DFT results

Within r2SCAN ΔSCF, a Ga atom (neighbours O at 1.82, 1.87, 1.88, 1.93 and 2.21 Å; nearest metal Ga at 2.97 Å; 2.5 Å from the defect) at interstitial H (charge +1; as a hydroxyl; nearest metals In at 2.5 Å, Ga at 2.5 Å, In at 2.6 Å, In at 2.7 Å and Zn at 2.8 Å) in a-InGaZnO (In:Ga:Zn = 3:1:2) (remark: not checked against measurements; a learned potential made the glass; without the cell's charged background, about 0.2 eV higher per unit of positive charge) is found to have a XPS chemical shift ΔE_b of the Ga 2p level relative to its mean in the defect-free film of -0.20 eV. Within r2SCAN ΔSCF, the metal atom (of those within 4 Å) whose 1s level changes most at an O vacancy (charge +2) in amorphous Ga-Zn oxide (Ga:Zn = 5:1) (remark: not checked against measurements; a learned potential made the glass; without the cell's charged background, about 0.2 eV higher per unit of positive charge; some sites include a lasting rearrangement of the glass) is found to have a mean shift in Ga 2p core-electron binding energy (ΔCEBE) across 28 sites where the atom is gallium, measured from that element's average in the defect-free film of 0.49 eV, a min. ΔBE(Ga 2p) (28 Ga sites, vs. mean Ga BE of the defect-free film) of -0.20 eV, a ΔBE(Ga 2p) relative to the Ga mean in the defect-free film (max of 28 Ga sites) of 1.16 eV, a Ga 2p XPS binding-energy shift from the element's average in the defect-free film (mean over the 22 sites 4-fold coordinated by O) of 0.55 eV and a Ga 2p XPS binding-energy shift from the element's average in the defect-free film (mean over the 5 sites 5-fold coordinated by O) of 0.08 eV. A Ga atom (bonded to 4 O at 1.86 to 1.89 Å; 2.9 Å from the defect's centre; 1.2 Å into the amorphous In3GaZn2O8 from the interface) at an O vacancy (charge +2; 1.1 Å into the amorphous In3GaZn2O8 from the interface) in a stack of bilayer of a-Al₂O₃ on top of a-In₃GaZn₂O₈ was studied in HSE06 ΔSCF (remark: atoms' shifts narrowly missed their lab check; one small model of the interface; includes a wider rearrangement of the stack), where its Ga 2p core-level shift relative to the same atom in the defect-free structure equals 0.69 eV. A Ga atom (bonded to 4 O at 1.80 to 1.91 Å; 4.6 Å from the defect's centre; 4.5 Å into the amorphous InGaZnO4 from the interface) at an O vacancy with added H (charge +3; 1.6 Å into the amorphous InGaZnO4 from the interface) in a stack of bilayer of a-Al₂O₃ on top of a-InGaZnO₄ was studied in HSE06 ΔSCF (remark: atoms' shifts narrowly missed their lab check; one small model of the interface; includes a wider rearrangement of the stack; an unsure alignment; atoms move off their sites; the passivant doesn't stay bonded at the defect), where its core-level shift (CLS) of Ga 2p from its mean binding energy inside the pristine (defect-free) amorphous InGaZnO₄ equals 0.90 eV. A Ga atom (neighbours O at 1.84, 1.88 and 1.94 Å; H at 1.60 Å; nearest metal Ga at 2.86 Å; 1.6 Å from the defect) at an O vacancy holding two H (charge 0; as two H on metals; the missing O was bonded to 2 Ga and 1 Zn; nearest metals Ga at 2.0 Å, Zn at 2.0 Å, Ga at 2.3 Å, Ga at 3.2 Å and Ga at 3.2 Å) in amorphous Ga-Zn oxide (Ga:Zn = 2:1) was studied in HSE06 ΔSCF on r2SCAN geometries (remark: not checked against measurements; a learned potential made the glass), where its XPS chemical shift ΔE_b of the Ga 2p level relative to its mean in the defect-free film equals 0.25 eV. A random atom in a-InGaZnO (In:Ga:Zn = 4:1:1) (non-defective) was studied in LAK ΔSCF on r2SCAN geometries (remark: not checked against measurements; a learned potential made the glass), where its ΔE_B(Ga 2p) relative to the Ga average in the defect-free film (mean of 14 sites) equals 0.01 eV, its Ga 2p binding energy minus its mean over Ga atoms in the defect-free film, lowest of 14 sites equals -0.37 eV, its Ga 2p chemical shift with respect to the average Ga 2p binding energy in the defect-free film, highest of 14 sites equals 0.36 eV, its 1-standard-deviation spread of the Ga 2p XPS chemical shift over 14 sites equals 0.19 eV, its Ga 2p XPS binding-energy shift from the element's average in the defect-free film (mean over the 8 sites 4-fold coordinated by O) equals 0.03 eV and its Ga 2p XPS binding-energy shift from the element's average in the defect-free film (mean over the 5 sites 5-fold coordinated by O) equals -0.01 eV. A Ga atom (neighbours O at 1.84, 1.86, 1.96 and 2.03 Å; H at 1.75 Å; nearest metal In at 2.97 Å; 1.75 Å from the defect) at an O vacancy holding one H (charge +1; as H on metal; the missing O was bonded to 2 In and 2 Ga; nearest metals Ga at 2.0 Å, In at 2.0 Å, In at 2.2 Å, Ga at 2.5 Å and Ga at 3.7 Å) in amorphous In-Ga mixed oxide with a molar In-to-Ga ratio of 2:1 was studied in LAK ΔSCF on r2SCAN geometries (remark: not checked against measurements; a learned potential made the glass; without the cell's charged background, about 0.2 eV higher per unit of positive charge), where its XPS chemical shift ΔE_b of the Ga 2p level relative to its mean in the defect-free film equals -0.08 eV. A Ga atom (bonded to 4 O at 1.81 to 1.95 Å; 3.4 Å from the defect's centre; 3.6 Å into the amorphous InGaZnO4 from the interface) at an O vacancy with 2 N in place of 2 O beside it (charge 0; 1.0 Å into the amorphous InGaZnO4 from the interface) in a stack of bilayer of a-SiO₂ on top of a-InGaZnO₄ was studied in PBEsol ΔSCF on HSE06 geometries (remark: atoms' shifts narrowly missed their lab check; one small model of the interface; includes a wider rearrangement of the stack), where its core-level shift (CLS) of Ga 2p from its mean binding energy inside the pristine (defect-free) amorphous InGaZnO₄ equals -0.03 eV, its gallium 2p chemical shift excluding final-state screening, referred to the average photoemission line inside the amorphous InGaZnO₄ film without the defect equals -0.04 eV and its final-state term in ΔE_B(Ga 2p), taking the interior mean of the defect-free amorphous InGaZnO₄ as zero equals 0.01 eV. The metal atom (of those within 4 Å) whose 1s level changes most at interstitial H (charge +1) in amorphous In-Ga mixed oxide with a molar In-to-Ga ratio of 1:5 was studied in LAK ΔSCF on r2SCAN geometries (remark: not checked against measurements; a learned potential made the glass; without the cell's charged background, about 0.2 eV higher per unit of positive charge; some sites include a lasting rearrangement of the glass), where its mean shift in Ga 2p core-electron binding energy (ΔCEBE) across 24 sites where the atom is gallium, measured from that element's average in the defect-free film equals 0.17 eV, its min. ΔBE(Ga 2p) (24 Ga sites, vs. mean Ga BE of the defect-free film) equals -0.29 eV, its ΔBE(Ga 2p) relative to the Ga mean in the defect-free film (max of 24 Ga sites) equals 0.92 eV, its Ga 2p XPS binding-energy shift from the element's average in the defect-free film (mean over the 16 sites 4-fold coordinated by O) equals 0.17 eV, its Ga 2p XPS binding-energy shift from the element's average in the defect-free film (mean over the 6 sites 5-fold coordinated by O) equals 0.18 eV and its mean shift in In 3d core-electron binding energy (ΔCEBE) across 8 sites where the atom is indium, measured from that element's average in the defect-free film equals -0.05 eV. Within HSE06 ΔSCF on r2SCAN geometries, a Ga atom (with a share of the trapped electrons; neighbours O at 1.88, 1.88 and 1.89 Å; nearest metal In at 2.61 Å; 3.06 Å from the defect) at interstitial H (charge -1; as a hydroxyl; nearest metals Ga at 2.3 Å, In at 2.5 Å, In at 2.5 Å, In at 2.8 Å and Ga at 3.1 Å) in amorphous In-Ga mixed oxide with a molar In-to-Ga ratio of 1:2 (remark: not checked against measurements; a learned potential made the glass; metals trap two of the electrons, and in HSE06 such forms are almost never as stable as charge +1; includes a lasting rearrangement of the glass; without the cell's charged background, about 0.2 eV higher per unit of positive charge) is found to have a XPS chemical shift ΔE_b of the Ga 2p level relative to its mean in the defect-free film of -0.57 eV. Within PBEsol ΔSCF on HSE06 geometries, a Ga atom (bonded to 1 H at 1.54 Å and 3 N at 1.96 to 2.01 Å; bonded to the added H; 0.7 Å into the GaN from the interface) at an N vacancy with added 2 H (charge +1; 0.3 Å into the amorphous SiO2 from the interface) in a stack of SiO₂ on (11̄00)-oriented GaN (remark: atoms' shifts narrowly missed their lab check; one small model of the interface; atoms move off their sites; a lower structure may be missing) is found to have a Ga 2p CLS vs. the mean BE in the defect-free GaN interior of 0.25 eV, an initial-state part of ΔE_B(Ga 2p) w.r.t. the mean E_B of interior sites in GaN with the defect absent of 0.12 eV and a final-state contribution to the Ga 2p binding-energy shift relative to the mean line inside defect-free GaN of 0.13 eV. Within HSE06 ΔSCF on r2SCAN geometries, a Ga atom (with a share of the trapped electrons; neighbours O at 1.85, 1.96 and 2.06 Å; nearest metal Ga at 2.49 Å; 1.22 Å from the defect) at an O vacancy (charge 0; the missing O was bonded to 2 Ga and 2 Zn; nearest metals Ga at 1.2 Å, Ga at 1.6 Å, Zn at 2.4 Å, Zn at 2.4 Å and Zn at 3.4 Å) in amorphous Ga-Zn mixed oxide with a molar Ga-to-Zn ratio of 1:1 (remark: not checked against measurements; a learned potential made the glass) is found to have a XPS chemical shift ΔE_b of the Ga 2p level relative to its mean in the defect-free film of -0.05 eV. The (Oᵢ + Ga_{Si}) complex in 4H-silicon carbide (4H polytype, charge +1, on the Si site with 4 C at 1.88 to 1.89 Å and the C site with 4 Si at 1.88 to 1.90 Å, atom: Ga with 3 C at 1.93 to 1.97 Å and 1 O at 2.08 Å, part of the defect) was studied in PBEsol ΔSCF on r2SCAN geometries (remark: such values missed their lab check, which had only other elements), where its Ga 2p core-level shift with respect to Ga_Si in the -1 charge state equals 1.68 eV. A Ga atom (neighbours O at 1.74, 1.76 and 1.79 Å; nearest metal Zn at 3.02 Å; 2.45 Å from the defect) at an O vacancy (charge +2; the missing O was bonded to 1 Ga and 2 Zn; nearest metals Zn at 2.4 Å, Ga at 2.4 Å, Zn at 3.0 Å, Zn at 3.2 Å and Zn at 3.5 Å) in amorphous Ga-Zn mixed oxide with a molar Ga-to-Zn ratio of 1:2 was studied in HSE06 ΔSCF on r2SCAN geometries (remark: not checked against measurements; a learned potential made the glass; without the cell's charged background, about 0.2 eV higher per unit of positive charge), where its XPS chemical shift ΔE_b of the Ga 2p level relative to its mean in the defect-free film equals 0.82 eV. Within PBEsol ΔSCF on r2SCAN geometries, the (v_{Ga} + P_{N}) complex in wurtzite gallium(III) nitride (charge -3, atom: Ga with 3 N at 1.97 to 1.98 Å and 1 P at 2.23 Å, 2.2 Å from the defect) (remark: such values missed their lab check, which had only other elements) is found to have a Ga 2p XPS chemical shift relative to the defect-free host of -1.43 eV. A Ga atom (with a share of the trapped electrons; neighbours O at 1.86, 1.87 and 1.91 Å; nearest metal In at 2.64 Å; 2.58 Å from the defect) at an O vacancy holding one H (charge -1; as H on metal; the missing O was bonded to 1 In, 1 Ga and 1 Zn; nearest metals Zn at 1.7 Å, In at 2.0 Å, Ga at 2.6 Å, Ga at 3.4 Å and Ga at 3.6 Å) in amorphous InGaZnO4 (cooled at 3 K/ps) was studied in LAK ΔSCF on r2SCAN geometries (remark: not checked against measurements; a learned potential made the glass; metals trap two of the electrons, and in HSE06 such forms are almost never as stable as charge +1; without the cell's charged background, about 0.2 eV higher per unit of positive charge), where its XPS chemical shift ΔE_b of the Ga 2p level relative to its mean in the defect-free film equals -0.43 eV. The (Oᵢ + Ga_{Ge}) complex in diamond-cubic germanium (at the measured lattice, charge -1, atom: Ga with 4 Ge at 2.41 to 2.43 Å, part of the defect) was studied in PBEsol ΔSCF on r2SCAN geometries (remark: such values missed their lab check, which had only other elements; one k-point can split like atoms by about 0.3 eV), where its Ga 2p core-level shift with respect to Ga_Ge in the -1 charge state equals 0.02 eV. Within HSE06 ΔSCF, a Ga atom (bonded to 4 N at 1.95 to 1.97 Å; 3.5 Å from the defect's centre; 3.9 Å into the Al0.25Ga0.75N from the interface at the N face (000-1) of Al0.25Ga0.75N) at interstitial H (charge +1; 5.1 Å into the Al0.25Ga0.75N from the interface at the N face (000-1) of Al0.25Ga0.75N) in a stack of Al₀.₂₅Ga₀.₇₅N with SiO₂ films on its polar faces (remark: atoms' shifts narrowly missed their lab check; one small model of the interface) is found to have a Ga 2p CLS vs. the mean BE in the defect-free Al₀.₂₅Ga₀.₇₅N interior of 0.39 eV. A Ga atom (neighbours O at 1.90, 1.91, 1.93, 1.94 and 2.04 Å; nearest metal Zn at 3.06 Å) in amorphous In-Ga-Zn oxide (In:Ga:Zn = 2:1:2) (defect-free, quenched sample 7) was studied in LAK ΔSCF on r2SCAN geometries (remark: not checked against measurements; a learned potential made the glass), where its XPS chemical shift ΔE_b of the Ga 2p level relative to its mean in the defect-free film equals -0.37 eV. A Ga atom (neighbours O at 1.83, 1.83 and 1.94 Å; H at 1.58 Å; nearest metal Ga at 3.05 Å; 1.58 Å from the defect) at an O vacancy holding one H (charge +1; as H on metal; the missing O was bonded to 3 Ga; nearest metals Ga at 1.9 Å, Ga at 2.2 Å, Ga at 2.6 Å, Ga at 2.7 Å and Ga at 2.9 Å) in amorphous Ga2O3 was studied in r2SCAN ΔSCF (remark: not checked against measurements; a learned potential made the glass; without the cell's charged background, about 0.2 eV higher per unit of positive charge), where its XPS chemical shift ΔE_b of the Ga 2p level relative to its mean in the defect-free film equals -0.22 eV. A Ga atom (neighbours O at 1.83, 1.84 and 1.84 Å; H at 1.60 Å; nearest metal Zn at 2.93 Å; 1.6 Å from the defect) at an O vacancy holding two H (charge 0; as two H on metals; the missing O was bonded to 2 Ga and 1 Zn; nearest metals Zn at 1.7 Å, Ga at 1.9 Å, Ga at 2.1 Å, Ga at 3.1 Å and Zn at 3.3 Å) in a-InGaZnO (In:Ga:Zn = 1:2:1) was studied in LAK ΔSCF on r2SCAN geometries (remark: not checked against measurements; a learned potential made the glass), where its XPS chemical shift ΔE_b of the Ga 2p level relative to its mean in the defect-free film equals 0.22 eV. Within LAK ΔSCF on r2SCAN geometries, a Ga atom (with a share of the trapped electrons; neighbours O at 1.87, 1.89 and 1.89 Å; nearest metal Zn at 2.41 Å; 1.49 Å from the defect) at an O vacancy with one H 2.3 Å away (charge -1; as H on metal; the missing O was bonded to 1 Ga and 3 Zn; the metals nearest to the vacant site are Zn at 1.3 Å, Ga at 1.5 Å, Zn at 2.0 Å, Zn at 2.4 Å and Zn at 3.5 Å) in amorphous Ga-Zn oxide (Ga:Zn = 1:5) (remark: not checked against measurements; a learned potential made the glass; metals trap two of the electrons, and in HSE06 such forms are almost never as stable as charge +1; without the cell's charged background, about 0.2 eV higher per unit of positive charge) is found to have a XPS chemical shift ΔE_b of the Ga 2p level relative to its mean in the defect-free film of -0.77 eV. Within HSE06 ΔSCF on r2SCAN geometries, the (Li_{Al} + Ga_{Al}) complex in w-aluminum nitride (charge -2, atom: Ga with 4 N at 1.88 to 1.98 Å, part of the defect) (remark: such values missed their lab check, which had only other elements) is found to have a Ga 2p core-level shift with respect to Ga_Al in the 0 charge state of -1.17 eV. Hᵢ in zincblende gallium antimonide (F4̄3m) (charge +1, atom: Ga with 1 H at 1.81 Å and 3 Sb at 2.62 Å, 1.8 Å from the defect) was studied in r2SCAN ΔSCF (remark: such values missed their lab check, which had only other elements; one k-point can split like atoms by about 0.3 eV; less sure, as charge may have moved towards the hole), where its Ga 2p XPS chemical shift relative to the defect-free host equals 0.58 eV and its final-state term of the Ga 2p CLS (referenced to the defect-free bulk) equals 0.00 eV. Within HSE06 ΔSCF on r2SCAN geometries, a Ga atom (with a share of the trapped electrons; neighbours O at 1.86, 1.93 and 1.94 Å; nearest metal Ga at 2.49 Å; 3.1 Å from the defect) at interstitial H (charge -1; as a hydroxyl; nearest metals In at 2.3 Å, Ga at 2.5 Å, Ga at 2.6 Å, Ga at 2.7 Å and Zn at 3.0 Å) in a-InGaZnO (In:Ga:Zn = 2:3:1) (remark: not checked against measurements; a learned potential made the glass; metals trap two of the electrons, and in HSE06 such forms are almost never as stable as charge +1; includes a lasting rearrangement of the glass; without the cell's charged background, about 0.2 eV higher per unit of positive charge) is found to have a XPS chemical shift ΔE_b of the Ga 2p level relative to its mean in the defect-free film of -0.41 eV. A Ga atom (neighbours O at 1.84, 1.87 and 1.88 Å; H at 1.55 Å; nearest metal Zn at 3.04 Å; 1.55 Å from the defect) at interstitial H (charge -1; as H on metal; nearest metals Ga at 1.6 Å, Zn at 1.9 Å, Zn at 3.1 Å, In at 3.2 Å and In at 3.3 Å) in amorphous In-Ga-Zn oxide (In:Ga:Zn = 2:1:3) was studied in HSE06 ΔSCF on r2SCAN geometries (remark: not checked against measurements; a learned potential made the glass; usually not the lowest form at this charge; includes a lasting rearrangement of the glass; without the cell's charged background, about 0.2 eV higher per unit of positive charge), where its XPS chemical shift ΔE_b of the Ga 2p level relative to its mean in the defect-free film equals -0.26 eV. A Ga atom (bonded to 3 N at 1.88 to 1.89 Å; 0.0 Å from the defect's centre; 1.1 Å into the Al0.25Ga0.75N from the interface at the metal face (0001) of Al0.25Ga0.75N) at a Ga dangling bond (backed by three N) (charge +1; 1.1 Å into the Al0.25Ga0.75N from the interface at the metal face (0001) of Al0.25Ga0.75N) in a stack of Al₀.₂₅Ga₀.₇₅N with Si₃N₄ films on its polar faces was studied in PBEsol ΔSCF on HSE06 geometries (remark: atoms' shifts narrowly missed their lab check; one small model of the interface), where its Ga 2p CLS vs. the mean BE in the defect-free Al₀.₂₅Ga₀.₇₅N interior equals 1.18 eV, its initial-state part of ΔE_B(Ga 2p) w.r.t. the mean E_B of interior sites in Al₀.₂₅Ga₀.₇₅N with the defect absent equals 1.19 eV and its final-state contribution to the Ga 2p binding-energy shift relative to the mean line inside defect-free Al₀.₂₅Ga₀.₇₅N equals -0.01 eV. Within r2SCAN ΔSCF, the (Liᵢ + Ga_{Si}) complex in alpha-quartz silicon dioxide (charge 0, atom: Ga with 4 O at 1.78 to 1.86 Å, part of the defect) (remark: such values missed their lab check, which had only other elements) is found to have a Ga 2p core-level shift with respect to Ga_Si in the -1 charge state of 1.36 eV, an initial-state Ga 2p binding-energy shift with respect to the Ga_Si defect with charge -1 of 1.37 eV and a final-state contribution to the Ga 2p core-level shift relative to Ga on the Si site in charge state -1 of -0.01 eV. Within r2SCAN ΔSCF on HSE06 geometries, a Ga atom (bonded to 3 O at 1.85 to 1.88 Å and 1 N at 1.96 Å; bonded to the added N; 0.3 Å into the amorphous InGaZn4O7 from the interface) at an O vacancy with added N (charge +2; spin moment 1 μB; 0.6 Å into the amorphous HfO2 from the interface) in a stack of bilayer of a-HfO₂ on top of a-InGaZn₄O₇ (remark: atoms' shifts narrowly missed their lab check; one small model of the interface; the mean of any spin-split line; includes a wider rearrangement of the stack) is found to have a Ga 2p core-level shift relative to the same atom in the defect-free structure of 0.25 eV. A Ga atom (neighbours O at 1.89, 1.90, 1.94, 1.98 and 2.08 Å; nearest metal Zn at 3.20 Å; 2.57 Å from the defect) at interstitial H (charge +1; as a hydroxyl; nearest metals Zn at 2.3 Å, Ga at 2.4 Å, Zn at 2.5 Å, Ga at 2.6 Å and Zn at 3.1 Å) in a-InGaZnO (In:Ga:Zn = 1:1:4) was studied in LAK ΔSCF on r2SCAN geometries (remark: not checked against measurements; a learned potential made the glass; includes a lasting rearrangement of the glass; without the cell's charged background, about 0.2 eV higher per unit of positive charge), where its XPS chemical shift ΔE_b of the Ga 2p level relative to its mean in the defect-free film equals 0.56 eV. A Ga atom (bonded to 3 O at 1.83 to 1.84 Å and 1 N at 1.87 Å; bonded to the added N; 6.8 Å into the amorphous InGa3Zn2O8 from the interface) at N on O's site with added H (charge 0; 4.9 Å into the amorphous InGa3Zn2O8 from the interface) in a stack of amorphous HfO2 on amorphous InGa3Zn2O8 was studied in PBEsol ΔSCF on HSE06 geometries (remark: atoms' shifts narrowly missed their lab check; one small model of the interface; includes a wider rearrangement of the stack), where its core-level shift (CLS) of Ga 2p from its mean binding energy inside the pristine (defect-free) amorphous InGa₃Zn₂O₈ equals -0.59 eV, its gallium 2p chemical shift excluding final-state screening, referred to the average photoemission line inside the amorphous InGa₃Zn₂O₈ film without the defect equals -0.38 eV and its final-state term in ΔE_B(Ga 2p), taking the interior mean of the defect-free amorphous InGa₃Zn₂O₈ as zero equals -0.21 eV. Within r2SCAN ΔSCF on HSE06 geometries, a Ga atom (bonded to 3 N at 1.99 to 2.00 Å; 0.0 Å from the defect's centre; 0.7 Å into the GaN from the interface at the Ga face (0001) of GaN) at a Ga dangling bond (backed by three N) (charge 0; spin moment 1 μB; 0.7 Å into the GaN from the interface at the Ga face (0001) of GaN) in a stack of HfO₂ on (0001)-oriented GaN (remark: atoms' shifts narrowly missed their lab check; one small model of the interface; the mean of any spin-split line) is found to have a Ga 2p CLS vs. the mean BE in the defect-free GaN interior of -0.21 eV.